{"compound": "sublimation 1/2 In2(C2H7N2)2(Me)4(s) → InC4H13N2(g) (C2H7N2 has SMILES CN(C)[NH-])", "system": "hypothetical molecular crystal isostructural with the Ga analogue, space group P-1, 1 f.u. per primitive cell", "method": "rev-vdW-DF2", "remark": "this method missed its lab check on differences between like compounds; the real compound may be bridged, and far less volatile; this functional's sublimation energies depend on the pseudopotentials", "static sublimation energy without vibrational contributions [kJ mol⁻¹]": 143.8, "molar enthalpy of sublimation at T = 298 K [kJ mol⁻¹]": 136.0}
{"compound": "Ge dangling bond (backed by two Ge and one O) with added OH near the interface of SiO2 on Ge(001)", "system": "0.6 Å on the germanium side of interface no. 1", "method": "HISS", "remark": "one site in one model; the site was built around H, so may be tight; a lower structure may be missing; not checked against measurements", "E_bind (>0 = bound) relative to free OH•, charge 0 before and after [eV]": 4.01, "binding energy (positive if bound) relative to a free OH radical (Fermi level at the VBM of Ge) [eV]": 3.74, "binding energy (positive if bound) relative to a free OH radical (Fermi level at mid-gap of Ge) [eV]": 3.86, "binding energy (positive if bound) relative to a free OH radical (Fermi level at the CBM of Ge) [eV]": 3.39}
{"compound": "gas-phase dissociation AlMe(NH2)⁺ → AlMe + NH2⁺", "method": "ωB97M-V//ωB97X-D3(BJ)", "remark": "not checked against measurements", "E_diss at 0 K [eV]": 7.71}
{"compound": "surface reaction Mo(NH)F3(ads) + H(ads) → Mo(NH)F2(ads) + HF(ads) on Mo/N-terminated β-Mo2N(001)", "method": "harmonic transition-state theory on rev-vdW-DF2", "remark": "this method missed its lab check on barriers", "log10 of the forward reaction rate per site in s⁻¹ at unit coverages and 200 °C": -10.7, "log10 of the forward reaction rate per site in s⁻¹ at unit coverages and 300 °C": -6.3, "log10 of the forward reaction rate per site in s⁻¹ at unit coverages and 400 °C": -3.3, "lg(k_rev/s⁻¹) at 300 °C, site-normalised, unit coverages": 9.3}
{"compound": "ZrN (zirconium mononitride)", "space_group": "Fm-3m", "system": "freestanding [111]-oriented nanowire, 0.44 nm in diameter,, Zr5N5 per period, 10 atoms in total", "method": "RPBE on rescaled r²SCAN geometries", "remark": "not checked against measurements", "energy ΔE above the bulk crystalline phase (T = 0 K) [eV/atom]": 1.574, "effective surface energy γ_eff at 0 K (excess energy per nominal area) [J/m2]": 2.27}
{"compound": "one Cu atom coadsorbed with 0.25 monolayer of Cl on Rh(111)", "method": "r²SCAN+rVV10", "remark": "this method missed its lab check on metal adatoms; the adatom is metastable, as it's lower once it enters or rearranges the surface; the slab's magnetism may be an artefact; the added element's arrangement is assumed", "adsorption energy relative to the free atom (negative = bound) [eV]": -3.432}
{"compound": "the reaction MoO2Cl2* → MoO2Cl* + Cl* on Mo(110) precovered with 5.3 Cl per nm²", "system": "1.12 nm² cell", "method": "r²SCAN+rVV10//rev-vdW-DF2", "remark": "the same calculation in rev-vdW-DF2 missed its lab check on clean surfaces' barriers; the layer rearranges into a higher form than its reference, and a lower one may exist", "transition-state energy referenced to the vapour-phase reactant [eV]": -3.94, "E_TS(covered) − E_TS(clean), both relative to the gas phase [eV]": 1.10}
{"compound": "clean NiAl(110) slab", "system": "C atom (bonded to H, 2 C and Co; one of 5 alike) of intact adsorbed CoCp(CO)2, coverage = 1.08/nm2", "method": "RPBE ΔSCF on r²SCAN+rVV10 geometries", "remark": "its lab check passed, but had no case like this", "Fermi-referenced C 1s XPS binding energy calibrated to a single measured peak [eV]": 284.37}
{"compound": "wurtzite AlN with Y on 25% of the cation sites, with the dopants filling whole columns along c", "system": "stress-free, Al36Y12N48 cell", "method": "r²SCAN+rVV10", "mean basal-plane Born effective charge of Al (⊥ c) [e]": 2.61, "mean c-axis Born effective charge of Al [e]": 2.59, "mean basal-plane Born effective charge of Y (⊥ c) [e]": 3.31, "mean c-axis Born effective charge of Y [e]": 3.43, "mean basal-plane Born effective charge of N (⊥ c) [e]": -2.78, "mean c-axis Born effective charge of N [e]": -2.80}
{"compound": "amorphous SiO2 with 4.1 OH per nm²", "system": "reaction C5H9O2* + H* → tBuCOOH at a full inhibitor layer of pivalic acid (bound by tBuCOOH + OH* → C5H9O2* + H2O; 2.8 per nm²), 1.45 nm² cell", "method": "transition-state theory on HSE06-D3(BJ)//r²SCAN+rVV10", "remark": "r2SCAN+rVV10 missed its lab check on layers' densities and losses; an approximate top, which may be no true saddle; an unconfirmed saddle; one patch of a glass that a learned potential made; the loss may only thin the layer; the saddle covers only part of the step; the slab has a lower form; with estimated vibrations", "common logarithm of the net per-site reaction rate in s⁻¹ at 150 °C, competition from other reactions ignored": -4.3, "common logarithm of the net per-site reaction rate in s⁻¹ at 250 °C, competition from other reactions ignored": 0.0, "common logarithm of the net per-site reaction rate in s⁻¹ at 350 °C, competition from other reactions ignored": 2.8, "common logarithm of the net per-site reaction rate in s⁻¹ at 450 °C, competition from other reactions ignored": 4.6}
{"compound": "monoclinic (P21/c) ZrO2 with Dy on 18.8% of the cation sites and compensating vacancies on 4.69% of the O sites", "system": "stress-free, one quasi-random Zr26Dy6O61 cell", "method": "r²SCAN+rVV10", "direction-averaged clamped-strain static permittivity": 18.8, "smallest principal static relative permittivity, strain-clamped": 16.6, "middle eigenvalue of the static dielectric tensor at fixed strain": 19.4, "largest principal static relative permittivity ε^S": 20.5}
{"compound": "β-trisilicon tetranitride", "system": "Ge–P complex (Ge_Si–P_Si), charge state +1, C1 symmetry", "method": "PBEsol at r²SCAN's lattice", "average distance between the defect P atom and 4 neighboring N atoms [Å]": 1.658}
{"compound": "thermal ALD of NiSi on Ni/Si-terminated NiSi(111) from Ni(iPr-amd)2, then SiH3N(CH3)2", "system": "doses: 10 Pa for 2 s then 100 Pa for 10 s, with 5 s purges, iPr-amd: N,N'-diisopropylacetamidinate", "method": "a mean-field microkinetic model on RPBE//rev-vdW-DF2 (worse than guessing on published processes)", "remark": "this model missed its lab check; growth from the precursor alone may be false; the precursor already loosens a ligand as it lands; the model has no sink for the precursor's carbon, so any that stays limits growth; no growth of NiSi, with solid C favoured; that may be false, as this functional puts deposition too far uphill; not yet steady", "net Ni gain per ALD cycle at a substrate temperature of 200 °C [atoms/nm²]": 0.00, "net Si gain per ALD cycle at a substrate temperature of 200 °C [atoms/nm²]": 0.00}
{"compound": "MgCl2(10-14)", "system": "reaction MgI* + Cl* → Mg vacancy + MgClI(g) at a top Mg atom (originally bonded to 5 Cl), 1.56 nm² cell", "method": "HSE06-D3(BJ)//r²SCAN+rVV10", "remark": "not checked against measurements", "E_des of the etch product [eV]": 3.40}
{"compound": "dipolar dissociation (DD) channel e⁻ + NbOBr → Br⁻ + [NbO]⁺ + e⁻ (gas phase)", "method": "CCSD(T)//ωB97X-D3(BJ)", "remark": "not checked against measurements; some of this molecule's thresholds have a large triples correction", "thermodynamic energy threshold E_thr at 0 K [eV]": 7.74}
{"compound": "gas-phase dissociative ionization e⁻ + SeMe(CF3) → SeMe + CF3⁺ + 2 e⁻", "method": "PBE0-D3(BJ)//ωB97X-D3(BJ)", "remark": "not checked against measurements", "thermodynamic energy threshold E_thr at 0 K [eV]": 11.73}